Crystal & Space group & Case & Method & Remark & Surface energy γ [J m-2] \\
\hline
tetragonal FeIr3(213) & I4/mmm & - & r2SCAN meta-GGA & - & 2.67 \\
triclinic Al7VSi8O28(1-11) & P1 & - & r2SCAN meta-GGA & - & 1.11 \\
orthorhombic praseodymium indate(120) & Pnma & - & r2SCAN+rVV10 & - & 1.63 \\
PbLa2Te4 & I-42d & (110) surface & r2SCAN meta-GGA & - & 0.42 \\
tetragonal dimanganese boride(112) & I4/mcm & - & r2SCAN meta-GGA & - & 2.48 \\
orthorhombic sodium hydrogen cyanamide(102) & Pbcm & - & r2SCAN meta-GGA & - & 0.25 \\
tetragonal Ba5In4Bi5(211) & P4nc & - & r2SCAN+rVV10 & - & 0.62 \\
monoclinic SnXe7I8F56(010) & C2/m & - & r2SCAN+rVV10 & perhaps lowered by a distortion & 0.22 \\
Sc9Al3O2 & P-3m1 & (10-10) surface & r2SCAN+rVV10 & - & 1.63 \\
β-zinc molybdate(111) & - & - & r2SCAN+U+rVV10 & - & 0.84 \\
tetragonal Cr4Al(110) & I4/m & - & r2SCAN meta-GGA & - & 2.48 \\
triclinic Zr15WO32(03-2) & P1 & - & r2SCAN meta-GGA & - & 1.28 \\
monoclinic Fe2Co5(112) & C2/m & - & r2SCAN meta-GGA & - & 2.56 \\
tetragonal Zr4CoPd(111) & I422 & - & r2SCAN meta-GGA & - & 1.82 \\
monoclinic YHf2N3(131) & C2/m & - & r2SCAN meta-GGA & - & 1.52 \\
tetragonal CoNiSi4(201) & P4/mmm & non-spin-polarized & DFT-LDA & - & 1.84 \\
trigonal TaNi15Si24(01-11) & P3m1 & non-spin-polarized & r2SCAN meta-GGA & - & 1.62 \\
Rb2V3O8 & P4bm & (100) surface & r2SCAN+U & - & 0.63 \\
orthorhombic Nb3Ni3Ga2(110) & Cmcm & non-spin-polarized & r2SCAN meta-GGA & - & 2.28 \\
orthorhombic TlCu2O2(110) & Imma & - & r2SCAN meta-GGA & may be polar & 0.60 \\
MnRh2O4 & Fd-3m & (100) surface & r2SCAN+U+rVV10 & - & 1.90 \\
CsK3 & P63/mmc & (10-10) surface & r2SCAN+rVV10 & - & 0.11 \\
orthorhombic osmium disulfide(110) & Pnnm & - & r2SCAN meta-GGA & - & 1.49 \\
orthorhombic TbDy2Pd(021) & Pnma & - & r2SCAN meta-GGA & - & 1.13 \\
tetragonal Cd4BeSe5(210) & I-4 & - & r2SCAN+rVV10 & - & 0.50 \\
cubic Mo3Al2N(221) & P4132 & - & r2SCAN meta-GGA & - & 1.97 \\
tetragonal NdAuGa3(112) & I4mm & - & r2SCAN meta-GGA & - & 0.94 \\
GdScO3 & Pnma & (021) surface & r2SCAN meta-GGA & - & 1.62 \\
trigonal La2SbI2(0001) & P-3m1 & - & r2SCAN+rVV10 & - & 0.10 \\
orthorhombic CaNi6Zn6(010) & Immm & non-spin-polarized & r2SCAN meta-GGA & - & 1.41 \\
Nd5Ge3N & P63/mcm & (10-12) surface & r2SCAN meta-GGA & - & 1.06 \\
tetragonal FeCo3Ga4(104) & P4/mmm & - & r2SCAN meta-GGA & - & 1.48 \\